Formula & Space group & System & Method & Result \\
\hline
4H-SiC & - & pair made of a scandium substitutional on silicon and an aluminum substitutional on silicon (Sc_Si–Al_Si) & r2SCAN & lowest energy found relative to the nearest-neighbour configuration for defects 4.36 Å apart in charge state -2 -0.17 eV \\
wurtzite ZnO & P63mc & Cu on Zn's site next to Sn on Zn's site & r2SCAN & lowest energy found relative to the nearest-neighbour configuration for defects 4.56 Å apart in charge state +1 0.40 eV \\
monoclinic HfO2 & P21/c & Ca on Hf's site next to W on Hf's site & r2SCAN & lowest energy found relative to the nearest-neighbour configuration for defects 4.54 Å apart in charge state 0 0.56 eV \\
monoclinic ZrO2 & P21/c & pair made of a gallium substitutional on zirconium and a carbon substitutional on oxygen (Ga_Zr–C_O) & r2SCAN & lowest energy found relative to the nearest-neighbour configuration for defects 4.63 Å apart in charge state -3 0.40 eV; lowest energy found relative to the nearest-neighbour configuration for defects 4.94 Å apart in charge state -3 0.44 eV \\
C-type Y2O3 & - & pair made of a hafnium substitutional on yttrium and a fluorine substitutional on oxygen (Hf_Y–F_O) & r2SCAN & lowest energy found relative to the nearest-neighbour configuration for defects 4.97 Å apart in charge state +2 -0.17 eV; lowest energy found relative to the nearest-neighbour configuration for defects 5.23 Å apart in charge state +2 -0.14 eV \\
hexagonal GaN & - & pair made of a scandium substitutional on gallium and an indium substitutional on gallium (Sc_Ga–In_Ga) & r2SCAN & lowest energy found relative to the nearest-neighbour configuration for defects 4.5 Å apart in charge state 0 0.00 eV \\
wurtzite AlN & - & pair made of a zinc substitutional on aluminum and a sulfur substitutional on nitrogen (Zn_Al–S_N) & r2SCAN & lowest energy found relative to the nearest-neighbour configuration for defects 3.08 Å apart in charge state 0 0.44 eV; lowest energy found relative to the nearest-neighbour configuration for defects 3.64 Å apart in charge state 0 0.57 eV; lowest energy found relative to the nearest-neighbour configuration for defects 4.37 Å apart in charge state 0 0.61 eV \\
Si-I & - & pair made of a substitutional indium atom and a substitutional germanium atom (In_Si–Ge_Si) & r2SCAN & lowest energy found relative to the nearest-neighbour configuration for defects 3.85 Å apart in charge state -1 0.05 eV; lowest energy found relative to the nearest-neighbour configuration for defects 4.52 Å apart in charge state -1 0.02 eV; lowest energy found relative to the nearest-neighbour configuration for defects 5.45 Å apart in charge state -1 0.03 eV \\
zincblende GaAs & - & pair made of a boron substitutional on gallium and antisite arsenic on the gallium sublattice (B_Ga–As_Ga) & r2SCAN & lowest energy found relative to the nearest-neighbour configuration for defects 5.67 Å apart in charge state +2 -0.02 eV \\
diamond-cubic Ge & - & pair made of a substitutional antimony atom and a substitutional carbon atom (Sb_Ge–C_Ge) & r2SCAN & lowest energy found relative to the nearest-neighbour configuration for defects 4.01 Å apart in charge state +1 -0.06 eV; lowest energy found relative to the nearest-neighbour configuration for defects 4.71 Å apart in charge state +1 0.00 eV; lowest energy found relative to the nearest-neighbour configuration for defects 5.68 Å apart in charge state +1 -0.02 eV \\
β-Ga2O3 & C2/m & F on O's site next to Ge on Ga's site & r2SCAN & lowest energy found relative to the nearest-neighbour configuration for defects 3.53 Å apart in charge state +2 -0.33 eV; lowest energy found relative to the nearest-neighbour configuration for defects 3.65 Å apart in charge state +2 -0.44 eV; lowest energy found relative to the nearest-neighbour configuration for defects 4.4 Å apart in charge state +2 -0.45 eV \\
molybdenite (MoS2) & P63/mmc & pair made of a molybdenum vacancy and an oxygen substitutional on sulfur (V_Mo–O_S) & r2SCAN & lowest energy found relative to the nearest-neighbour configuration for defects 3.98 Å apart in charge state 0 0.33 eV; lowest energy found relative to the nearest-neighbour configuration for defects 4.61 Å apart in charge state 0 0.29 eV; lowest energy found relative to the nearest-neighbour configuration for defects 5.08 Å apart in charge state 0 0.09 eV \\
anatase TiO2 & - & pair made of an oxygen vacancy and a magnesium substitutional on titanium (V_O–Mg_Ti) & r2SCAN & lowest energy found relative to the nearest-neighbour configuration for defects 3.87 Å apart in charge state 0 0.28 eV; lowest energy found relative to the nearest-neighbour configuration for defects 4.24 Å apart in charge state 0 0.31 eV; lowest energy found relative to the nearest-neighbour configuration for defects 4.27 Å apart in charge state 0 -0.18 eV \\
ZB InP & - & pair made of a silicon substitutional on indium and an oxygen substitutional on phosphorus (Si_In–O_P) & r2SCAN & lowest energy found relative to the nearest-neighbour configuration for defects 4.9 Å apart in charge state +2 0.19 eV \\
CuAu-type InGaAs2 & - & pair made of a tin substitutional on indium and a carbon substitutional on arsenic (Sn_In–C_As), compositionally ordered alloy & r2SCAN & lowest energy found relative to the nearest-neighbour configuration for defects 4.8 Å apart in charge state 0 0.05 eV; lowest energy found relative to the nearest-neighbour configuration for defects 4.91 Å apart in charge state 0 0.04 eV \\
θ-Al2O3 & C2/m & Ga on Al's site next to Hf on Al's site & r2SCAN & lowest energy found relative to the nearest-neighbour configuration for defects 4.31 Å apart in charge state +1 -0.02 eV \\
zincblende SiGe & - & pair made of an antimony substitutional on silicon and a gallium substitutional on silicon (Sb_Si–Ga_Si), compositionally ordered alloy & r2SCAN & lowest energy found relative to the nearest-neighbour configuration for defects 5.55 Å apart in charge state 0 0.07 eV \\